Calculated properties

r²SCAN run on indium(III) phosphide, defect pair of a P antisite on the In site and Mg replacing In, charge 0, C1 symmetry, local vibrational mode: the 11th highest of 12 found about its light atoms, in a phonon gap (remark: its lab check passed, but had no case like this; further local modes may be missing) finished: harmonic frequency ω = 198 1/cm, vibrational frequency in the harmonic approximation with magnesium-26 rather than magnesium-24 in the defect center = 197 1/cm
DD-RSH-CAM run on trigonal yttrium oxide fluoride, Pt replacing Y finished: d_min(Pt–O), q = +3 = 1.78 Å, displacement of Pt from the lattice site in charge state +3 = 0.29 Å, d_min(Pt–O), q = +2 = 1.86 Å, displacement of Pt from the lattice site in charge state +2 = 0.31 Å, d_min(Pt–O), q = +1 = 1.94 Å, displacement of Pt from the lattice site in charge state +1 = 0.33 Å
r²SCAN run on MgO [Fm-3m], B on Mg's site next to N on O's site, charge 0, Cs symmetry finished: length of the defect's B-N bond = 1.411 Å, net spin magnetic moment = 0 Bohr magnetons
rev-vdW-DF2 on r2SCAN+rVV10 geometries run on Al2SiO5 in the amorphous state, one Kr atom (remark: not checked against measurements; a learned potential made the glass; in some cells counted from a lower form of the glass, or one of the path's saddles is unconfirmed, so the barrier may be too low) finished: median diffusion barrier over 5 cells (highest point on the lowest-barrier path through the glass, relative to the lowest-energy site) = 3.77 eV
r2SCAN+rVV10 run on hybrid organosilica glass (SiCOH) with CH2 substituted for one in four bridging oxygens (simulation cell Si32C16O48H32), reaction Si-C + H2S → Si-SH + H-C of one molecule with one Si-C bond, at one 1.9 Å bond picked for a low product, with the attacked Si bonded to 1 O and 3 C, and the leaving C to 2 H and 2 Si at angles of 108°, 109° and 117° to the bond (remark: the glass is a bond-switching model) finished: calculated E_g (Γ point, unreacted cell without the molecule) = 5.43 eV, calculated cell bandgap at the Γ point with the molecule adjacent, prior to reaction = 4.67 eV, calculated zone-center band gap of the transition-state supercell = 4.28 eV, calculated Γ-point band gap of the product supercell = 4.79 eV
HSE run on Ge dangling bond with three Ge back-bonds in the presence of added F, near the nitrided GeO2/Ge(001) interface, 0.9 Å into the Ge from interface 2 (remark: one site in one model) finished: integrated spin density in charge state -2 = 0.00 Bohr magnetons, d(F–Ge), shortest bond of the F atom, q = -2 = 1.830 Å, IAO partial charge on F (charge state -2) = -0.58 e
harmonic transition-state theory on RPBE//rev-vdW-DF2 run on the reaction CHCHCCHCH* + O* → CHCHCCHC* + OH* on Rh(100) finished: log10 k_fwd (s⁻¹ per site, unit coverages) at 200 °C = 5.0, log10 k_fwd (s⁻¹ per site, unit coverages) at 300 °C = 6.3, log10 k_fwd (s⁻¹ per site, unit coverages) at 400 °C = 7.2, common logarithm of the rate constant of the back reaction in s⁻¹ per site, at 300 °C and unit coverages = 8.6
r2SCAN on HSE06 geometries run on carbon [Fd-3m, #227], defect pair of substitutional B and substitutional Al, charge +1, spin 1/2, about Cs symmetry, nucleus: Al with 3 C at 1.80 to 1.84 Å and 1 B at 1.92 Å, part of the defect, 1.84 Å from the atom with the most spin (remark: probably depends on the cell's size; the sign means little, as η is near 1) finished: ²⁷Al C_Q = 23.2 MHz
DD-RSH-CAM run on magnesium aluminum oxide spinel, Pt replacing Mg finished: zero-phonon energy for electron capture at a centre of charge +1 = 5.10 eV, lattice relaxation energy for electron capture by the +1 charge state = 1.17 eV, mean energy of the phonons coupled to electron capture by a center of charge +1 = 93 meV, S (Huang–Rhys, lower bound) for e⁻ capture at q = +1 = 12.6, classical barrier height E_b for radiationless electron capture at defect charge +1 = 3.29 eV, peak emission energy E_em for electron capture at charge +1 (if radiative) = 3.92 eV
ωB97M-V//ωB97X-D3(BJ) run on the gas-phase ion-pair formation e⁻ + MoO2(NH2)(iPr-amd) → MoO(NH2)(iPr-amd)⁺ + O⁻ + e⁻, iPr-amd: N,N'-diisopropylacetamidinato (remark: not checked against measurements) finished: 0 K thermochemical limit for the reaction = 9.99 eV
PW6B95-D3(BJ)//ωB97X-D3(BJ) run on gas-phase insertion pathway from SiCl(CH3)3 + SiF2 to CH3Si(CH3)2SiClF2 finished: ΔH_rxn at 298 K = -122.3 kJ/mol
HSE06 on r2SCAN+rVV10 geometries run on P42/nmc tetragonal Hf0.25Zr0.75O2, Al on 12.5% of cation sites, compensating O vacancies on 3.12% of O sites, stress-free, one quasi-random Zr21Hf7Al4O62 cell (remark: not checked against measurements; the tetragonal cell is distorted, and is tetragonal only on average) finished: calculated band gap (counting any defect levels) = 5.43 eV
PBEsol on rescaled r2SCAN geometries run on MoN [Pnma], interstitial B, most stable site, B taken from α-rhombohedral B (remark: not checked against measurements; the defect's cell may have distorted, which slightly raises its energy) finished: dissolution energy neglecting zero-point vibrations = 3.50 eV
HSE06 on r2SCAN geometries run on amorphous In-Ga-Zn oxide (In:Ga:Zn = 4:1:1), O atom (bonded to 3 In and 1 Zn; 3.67 Å from the defect) at an O vacancy with one H 4.2 Å away (charge -1; as H on metal; the missing O was bonded to 1 In and 2 Ga; the metals nearest to the vacant site are Zn at 1.7 Å, In at 1.8 Å, In at 2.3 Å, In at 2.4 Å and Ga at 3.5 Å) (remark: such values missed their lab check; a learned potential made the glass; metals trap two of the electrons, and in HSE06 such forms are almost never as stable as charge +1) finished: ¹⁷O C_Q = 2.23 MHz
HSE run on gallium(III) phosphide, defect pair of S replacing P and O replacing P, charge +1, spin 1/2, about Cs symmetry, nucleus: P with 4 Ga at 2.36 Å, 5.98 Å from the atom with the most spin, mean of 2 alike (remark: this charge is never the stable one) finished: site spin magnetisation (Voronoi-cell integration) = 0.017 electrons, s-projected spin magnetization within the atom's PAW sphere = 0.002 electrons, atomic p spin population ρ_p (PAW sphere) = 0.008 electrons
r²SCAN run on amorphous oxide of Ga and Zn in the atomic ratio 2:1, Ga atom (bonded to 4 O; 2.52 Å from the defect) at an O vacancy (charge 0; the missing O was bonded to 2 Ga and 1 Zn; nearest metals Ga at 1.6 Å, Zn at 1.8 Å, Ga at 2.3 Å, Ga at 2.5 Å and Zn at 3.4 Å) (remark: not checked against measurements; a learned potential made the glass; with the core hole its sign may differ) finished: ΔE_B(Ga 1s, initial state) with respect to the pristine-film Ga average = 0.29 eV, initial-state Ga 1s core-level shift (CLS) from the same atom's binding energy in the pristine structure = 0.33 eV
ωB97X-D3(BJ) run on first-order saddle point along the gas-phase silylation pathway from WO2Cl2 + Si2Cl6 to WO2(SiCl3)Cl + SiCl4, singlet path finished: length of the forming Si–Cl bond = 2.42 Å, Mayer bond order of the incipient Si···Cl bond = 0.57
HSE06 on r2SCAN geometries run on amorphous oxide of In and Zn in the atomic ratio 1:5, Zn atom (bonded to 4 O; 3.93 Å from the defect) at interstitial H (charge -1; as H on metal; nearest metals Zn at 1.7 Å, Zn at 1.7 Å, Zn at 1.9 Å, Zn at 3.1 Å and Zn at 3.2 Å) (remark: such values missed their lab check; a learned potential made the glass; usually not the lowest form at this charge) finished: QCC C_Q for Zn-67 = 30.9 MHz
LAK on r2SCAN geometries run on amorphous oxide with a metal composition of In:Ga:Zn = 1:4:1, Ga atom (bonded to 5 O at 1.86 to 2.04 Å) (the lower in coupling of 2 such), defect-free, quenched sample 4 (remark: such values missed their lab check; a learned potential made the glass) finished: ⁷¹Ga quadrupolar coupling constant C_Q = -20.4 MHz
r2SCAN on PBEsol geometries run on molybdenum [Im-3m, #229], platinum atoms randomly occupying molybdenum lattice sites, 3.0 per 100 lattice sites finished: DOS at E_F = 0.60 states/(eV atom)
HSE run on baddeleyite (zirconium oxide), defect pair of Ti replacing Zr and N replacing O, charge +2, spin 1/2, on the O site with 3 Zr at a mean 2.09 Å, about C1 symmetry, nucleus: O with 1 N at 1.36 Å, 2 Zr at 2.26 to 2.28 Å and 1 Ti at 2.28 Å, 1.36 Å from the atom with the most spin finished: atomic p spin population ρ_p (PAW sphere) = 0.087 electrons
HSE run on zinc blende carborundum, Fe replacing Si, net spin 2 μB at charge +2 and 1 μB at charge +1 (remark: the spin is unsure; such values missed their lab check) finished: structural relaxation energy of the q = +2 state from the atomic positions of the q = +1 state = 0.17 eV, mean number of phonons emitted (Huang–Rhys factor) on relaxing in charge state +2 from the charge +1 geometry = 2.2, ħω_eff, charge state q = +2, along the +2/+1 configuration coordinate = 60 meV, structural relaxation energy of the q = +1 state from the atomic positions of the q = +2 state = 0.18 eV, mean number of phonons emitted (Huang–Rhys factor) on relaxing in charge state +1 from the charge +2 geometry = 2.2, ħω_eff, charge state q = +1, along the +2/+1 configuration coordinate = 62 meV
HSE run on an In dangling bond (backed by two As and one O) near the interface of Al2O3 on In-terminated InAs(001), 0.5 Å into the InAs from interface 2, the lower cation-terminated (001) face of InAs against Al2O3 (remark: one site in one model; one charge is only metastable; a nearby site is lower; a lower state of another sort isn't counted; this method failed its lab check on Si and SiC) finished: optical (vertical) defect level for charge 0 → +1, referenced to the valence band edge of InAs = 0.57 eV, Franck-Condon shift in the final state of the 0 → +1 charge transition = 0.50 eV, ΔQ between the relaxed geometries of charge states +1 and 0 = 7.5 amu^½ Å
HSE run on monoclinic hafnium dioxide, defect pair of an interstitial Li atom and Lu replacing Hf, charge +1, spin 1/2, about C1 symmetry, nucleus: Hf with 7 O at 2.04 to 2.22 Å, 2.14 Å from the atom with the most spin (remark: the isotropic part lacks core polarization) finished: Hf-177 isotropic HFCC = -18.9 MHz, ¹⁷⁷Hf anisotropic hyperfine parameter b (A∥ = a + 2b) = -0.74 MHz
r2SCAN+rVV10 run on shorted metal/Al0.67Sc0.33N/metal structure ((0001)-oriented wurtzite film, Ru(0001) electrodes), 8 cation planes thick, ordered alloy with zigzag chains of the rarer cation, hcp Ru strained to fit the film, abrupt single-domain model, with 2/3 N added for each outermost cation at its top interface, polarized toward the top interface, at the interface that the polarization points away from (remark: not checked against measurements) finished: interplanar distance from the film's interfacial cation layer to the nearest electrode plane = 2.56 Å, vertical buckling in the electrode's terminating layer at the interface = 0.22 Å, Bader charge summed over the near half of the electrode, per interface area = 2.07 e/nm², average Bader charge per N atom in the film's outermost N layer = -1.92 e, height of the film's outermost N atom relative to its last cation plane = 0.83 Å
PBE0-D3(BJ) on r2SCAN+rVV10 geometries run on GeS2 in the amorphous state, one N2 molecule (remark: not checked against measurements; a learned potential made the glass; in some cells the top is approximate, as no saddle converged, or one of the path's saddles is unconfirmed, so the barrier may be too low, or the energy may include a settling of the glass) finished: 5-cell median of the bottleneck energy on the easiest permeation path through the glass, relative to the permeant in vacuum = 0.39 eV, median diffusion barrier over 5 cells (highest point on the lowest-barrier path through the glass, relative to the lowest-energy site) = 0.68 eV
PBEsol on HSE06 geometries run on alpha-Al2O3 [R-3c], Rh on Al's site, charge -3, spin 1/2, about C1 symmetry, nucleus: Al with 6 O at 1.77 to 2.04 Å, 3.02 Å from the atom with the most spin (remark: this charge is never the stable one) finished: ²⁷Al C_Q = -6.82 MHz, site spin magnetisation (Voronoi-cell integration) = 0.001 electrons
r²SCAN run on amorphous oxide with a metal composition of In:Ga:Zn = 1:2:1, Ga atom (bonded to 5 O; to 4 O without the defect; 2.43 Å from the defect) at interstitial H (charge +1; as a hydroxyl; nearest metals Ga at 2.4 Å, Ga at 2.4 Å, Zn at 2.6 Å, Zn at 2.7 Å and In at 2.8 Å) (remark: such values missed their lab check; a learned potential made the glass) finished: ⁷¹Ga quadrupolar coupling constant C_Q = 19.8 MHz, quadrupole asymmetry parameter η = 0.63
r2SCAN+rVV10 run on α-cristobalite SiO2(101) with 4.9 single silanols per nm², band of the rock of CH3 bonded to Si (mixed with the antisymmetric Si-C stretch of CH3 bonded to Si; the 2nd highest in wavenumber of 3 such; 2 modes per cell) at the reacting site before the step O-SiMe3* + MgCp2 → O-Mg(C5H5)* + Si(C5H5)Me3 (earlier: SiMe3(NMe2) binds at O-H and loses NMe2 as HNMe2), 1.6 nm² cell (remark: not checked against measurements) finished: infrared intensity per cell for polarization perpendicular to the surface = 0.0 km/mol
a mean-field microkinetic model on r2SCAN+rVV10//rev-vdW-DF2 (worse than guessing on published processes) run on thermal ALD of NiSi on Ni/Si-terminated NiSi(111) from Ni(iPr-amd)2, then SiH4, then H2, doses: 10 Pa for 2 s then 100 Pa for 10 s then 100 Pa for 10 s, with 5 s purges, iPr-amd: N,N'-diisopropylacetamidinate (remark: this model missed its lab check; growth from the precursor alone may be false; the precursor already loosens a ligand as it lands; the model has no sink for the precursor's carbon, so any that stays limits growth; no growth of NiSi, with solid SiC favoured; that may be false, as this functional puts deposition too far uphill) finished: net per-cycle Ni growth at 200 °C = 0.00 atoms/nm², net per-cycle Si growth at 200 °C = 0.00 atoms/nm²
r2SCAN+rVV10 run on ZnF2 (110), ligand transfer F* + AlCl(CH3)2 → Cl* + AlF(CH3)2, which hands Cl to a top Zn atom (originally bonded to 5 F; already with 1 Cl in place of as many F), 1.65 nm² cell (remark: not checked against measurements; other bonds change too) finished: reaction energy with products still adsorbed, relative to the separated reactants = -1.92 eV
rev-vdW-DF2 run on reaction Ru(Me-amd)2(CO)2* → Ru(Me-amd)2(CO)* + CO* on Ru/Si-terminated CsCl-type RuSi(110), Me-amd: N,N'-dimethylacetamidinate (remark: the barrier may be too low, as DFT didn't follow the whole path) finished: d_TS(Ru-C), breaking bond = 2.35 Å, rigid-slab imaginary frequency at the first-order saddle point, given as a positive number = 11 1/cm, Bader charge on the adsorbate in the transition state (net) = -0.22 e, ZPVE correction to the forward barrier height = -0.01 eV